- RbHgScF₆ (P312, trigonal), uniaxial [112̄0] strain of +1.2%: GGA-PBEsol lowest optical phonon at the zone centre (negative if imaginary) 48.60 cm⁻¹, mean electronic relative permittivity 2.263, long-wavelength refractive index (mean over directions) 1.504